DFT results

| compound | space group | case | functional | remark | result |
|---|---|---|---|---|---|
| cubic rhodium aluminide | Pm-3m, cubic | Mo diffusing by the vacancy mechanism, on Al's site, paired with a vacancy of Al | DFT (r2SCAN) | not checked against measurements; activation energies built on it missed their lab check | migration barrier (in all three dimensions) 3.12 eV; top of the highest hop in which the guest moves (above the lowest guest-vacancy pair) 3.12 eV |
| Pt vacancies on Si-terminated Pt<sub>2</sub>Si(110) (I4/mmm) | - | ideal cut, lowest-energy termination | RPBE | the same calculation in r2SCAN missed its lab check on pure metals' adatoms; may not be converged with the cell's size | migration barrier (across [-110]) 1.06 eV; activation energy of diffusion, formation plus migration (across [-110], stoichiometric crystal at 300 °C) 1.55 eV |
| hexagonal tantalum diboride | P6/mmm, hexagonal | Be diffusing by the vacancy mechanism, on Ta's site, paired with a vacancy of Ta | DFT (r2SCAN) | not checked against measurements; the ideal crystal is unstable in this method; activation energies built on it missed their lab check | migration barrier (within the (001) plane) 5.40 eV; top of the highest hop in which the guest moves (above the lowest guest-vacancy pair) 5.40 eV |
| orthorhombic dinickel silicide | Pnma, orthorhombic | interstitial Rh diffusion, axes b < a < c | RPBE on r2SCAN geometries | not checked against measurements | migration barrier (along [010]) 1.48 eV; migration barrier (in all three dimensions) 1.54 eV; solution energy at the highest saddle (against bulk Rh) 3.76 eV |
| diffusion of the pair of substitutional W and a vacancy on Ta sites in bulk WC-type TaN | - | - | DFT (PBEsol) | not checked against measurements; not relaxed in its magnetic state | migration barrier 3.89 eV |
| diffusion of the interstitial F along the Σ3 (112)[1-10] symmetric tilt grain boundary in L12 Al3Sc | - | - | DFT (r2SCAN) | not checked against measurements | migration barrier (along [1-10]) 0.72 eV; migration barrier (along [11-1]) 1.28 eV; migration barrier in the easiest direction minus the bulk's 0.13 eV; migration barrier in the easiest direction minus the bulk's, plus the segregation energy -0.99 eV |
| tetragonal TiAlN<sub>2</sub> | I4<sub>1</sub>/amd, tetragonal | interstitial Re diffusion, an ordered alloy | DFT (r2SCAN) | not checked against measurements | migration barrier (in all three dimensions) 1.72 eV; solution energy at the highest saddle (against bulk Re) 13.04 eV |
| cubic aluminum | Fm-3m, cubic | Be diffusing by the vacancy mechanism, on Al's site, paired with a vacancy of Al | optB86b-vdW on r2SCAN geometries | not checked against measurements | migration barrier (in all three dimensions) 0.43 eV; top of the highest hop in which the guest moves (above the lowest guest-vacancy pair) 0.43 eV; solute-vacancy binding energy (positive if they attract) -0.03 eV |